RPBE on r2SCAN geometries predicts that solute Nb atoms in copper dialuminide (No. 140) (rich limits set by the pure elements or spontaneous vacancies, ignoring other compounds) (remark: the same calculation in r2SCAN missed its lab check) has an equilibrium activation energy of diffusion by Al vacancies, from its most stable site (Cu-rich) of 1.78 eV and an equilibrium activation energy of diffusion by Al vacancies, from its most stable site (Al-rich) of 2.00 eV.

optB86b-vdW on r2SCAN geometries predicts that solute Cu atoms in ScAl (No. 221) (rich limits set by the pure elements or spontaneous vacancies, ignoring other compounds) (remark: the same calculation in r2SCAN missed its lab check; this route is in doubt) has an equilibrium activation energy of diffusion by Al vacancies, from its most stable site (Sc-rich) of 3.06 eV and an equilibrium activation energy of diffusion by Al vacancies, from its most stable site (Al-rich) of 4.51 eV.

optB86b-vdW on r2SCAN geometries gives solute V atoms in Ru2Al3 (No. 139) (rich limits set by the pure elements or spontaneous vacancies, ignoring other compounds) (remark: the same calculation in r2SCAN missed its lab check) an equilibrium activation energy of diffusion by Al vacancies, from its most stable site (Ru-rich) of 2.74 eV and an equilibrium activation energy of diffusion by Al vacancies, from its most stable site (Al-rich) of 4.50 eV.